{"compound": "amorphous In2O3", "system": "O atom (of those within 4 Å) whose 1s level changes most at an O vacancy holding two H (charge 0)", "method": "LAK ΔSCF on r2SCAN geometries", "remark": "not checked against measurements; a learned potential made the glass; some sites aren't minima in HSE06; some sites include a lasting rearrangement of the glass", "core-level O 1s binding-energy shift (relative to its element's mean in the defect-free film, mean over 4 sites) [eV]": -0.06, "core-level O 1s binding-energy shift (relative to its element's mean in the defect-free film, lowest of 4 sites) [eV]": -0.34, "core-level O 1s binding-energy shift (relative to its element's mean in the defect-free film, highest of 4 sites) [eV]": 0.25, "scatter (1σ) of the core-level O 1s binding-energy shift (over 4 sites) [eV]": 0.25}
{"compound": "amorphous ternary oxide containing gallium and zinc in a mole ratio of 1 to 1", "system": "O atom (of a hydroxyl; neighbours Ga at 1.86 Å (which has 4 O), Zn at 2.14 Å (5 O); H at 0.979 Å; 0.98 Å from the defect) at interstitial H (charge -1; as a hydroxyl; nearest metals Ga at 2.3 Å, Zn at 2.5 Å, Zn at 2.8 Å, Zn at 2.9 Å and Zn at 3.0 Å)", "method": "r2SCAN ΔSCF", "remark": "a learned potential made the glass; metals trap two of the electrons, and in HSE06 such forms are almost never as stable as charge +1; includes a lasting rearrangement of the glass; without the cell's charged background, about 0.2 eV higher per unit of positive charge", "core-level O 1s binding-energy shift (relative to its element's mean in the defect-free film) [eV]": 1.00}
{"compound": "alpha-quartz SiO2", "space_group": "P3221, trigonal", "system": "boron–phosphorus defect pair (B_{Si}–P_{Si}), charge 0, atom: O with 1 P at 1.46 Å, 1.5 Å from the defect", "method": "r2SCAN ΔSCF", "remark": "such values missed their lab check", "core-level O 1s binding-energy shift (relative to the perfect crystal) [eV]": -1.34, "initial-state part of the O 1s shift (relative to the perfect crystal) [eV]": -1.10, "final-state (screening) part of the O 1s shift (relative to the perfect crystal) [eV]": -0.24}
{"compound": "pristine (010) facet of Pnma NiSi (smallest lattice constant b)", "system": "O atom (in OH; bonded to H, and to Si of the surface) of reacted CF3COOH (split into OH (on Si) and C2F3O (on Ni and Si)), coverage 0.89 per nm²", "method": "RPBE ΔSCF on r2SCAN+rVV10 geometries", "remark": "not checked against measurements; the thin slab distorts; the surface is metastable, as it has a lower form; other products may be lower", "core-level O 1s binding-energy shift (relative to O bonded to H and C in gaseous CF3COOH, after adding the adsorbate-free surface's work function) [eV]": -5.37}
{"compound": "amorphous ternary oxide containing indium and zinc in a mole ratio of 1 to 3", "system": "O atom (neighbours Zn at 1.95 Å (which has 4 O), Zn at 2.00 Å (4 O), Zn at 2.02 Å (4 O), Zn at 2.12 Å (3 O); 3.7 Å from the defect) at an O vacancy (charge 0; the missing O was bonded to 2 In and 2 Zn; nearest metals In at 1.4 Å, Zn at 2.1 Å, In at 2.7 Å, Zn at 3.2 Å and Zn at 3.3 Å)", "method": "LAK ΔSCF on r2SCAN geometries", "remark": "not checked against measurements; a learned potential made the glass; includes a lasting rearrangement of the glass", "core-level O 1s binding-energy shift (relative to its element's mean in the defect-free film) [eV]": 0.13}
{"compound": "amorphous InGaZnO4", "system": "O atom (neighbours Zn at 1.93 Å (which has 4 O), Ga at 1.95 Å (4 O), Zn at 2.11 Å (5 O), In at 2.22 Å (6 O); 3.79 Å from the defect) at interstitial H (charge -1; as H on metal; nearest metals Ga at 1.9 Å, In at 1.9 Å, Ga at 3.2 Å, Ga at 3.2 Å and Ga at 3.4 Å)", "method": "HSE06 ΔSCF on r2SCAN geometries", "remark": "not checked against measurements; a learned potential made the glass; usually not the lowest form at this charge; includes a lasting rearrangement of the glass; without the cell's charged background, about 0.2 eV higher per unit of positive charge", "core-level O 1s binding-energy shift (relative to its element's mean in the defect-free film) [eV]": -0.61}
{"compound": "amorphous ternary oxide containing indium and zinc in a mole ratio of 1 to 1", "system": "O atom (neighbours Zn at 1.96 Å (which has 4 O), In at 2.07 Å (5 O), In at 2.12 Å (5 O); 2.57 Å from the defect) at interstitial H (charge -1; as H on metal; nearest metals Zn at 1.7 Å, In at 1.8 Å, Zn at 2.7 Å, Zn at 2.8 Å and Zn at 2.8 Å)", "method": "LAK ΔSCF on r2SCAN geometries", "remark": "not checked against measurements; a learned potential made the glass; usually not the lowest form at this charge; without the cell's charged background, about 0.2 eV higher per unit of positive charge", "core-level O 1s binding-energy shift (relative to its element's mean in the defect-free film) [eV]": -0.18}
{"compound": "uncovered (111) face of CoSi2 with a terminal silicon–cobalt–silicon trilayer", "system": "O atom (bonded to N, and to Si of the surface) of intact adsorbed Co(CO)3(NO), coverage 0.91 per nm²", "method": "RPBE ΔSCF on r2SCAN+rVV10 geometries", "remark": "not checked against measurements; at best metastable, as a reacted form is lower", "core-level O 1s binding-energy shift (relative to O bonded to N in gaseous Co(CO)3(NO), after adding the adsorbate-free surface's work function) [eV]": -4.13}